Computed values

formula & symmetry & case & functional & result \\
\hline
RuHf$_2$N$_3$ & I4/mmm & - & GGA-PBE & density of states within about 0.2 eV of the Fermi level 0.355 states/eV per atom \\
B2 RuGa & Pm-3m & on the lattice of RuAl & GGA-PBEsol & density of states within about 0.2 eV of the Fermi level 0.851 states/eV per atom; mean Fermi velocity 5.009 10⁵ m/s; Drude plasma energy (mean over directions) 7.615 eV; resistivity times mean free path, ρλ (mean over directions) 5.660 10⁻¹⁶ Ω m² \\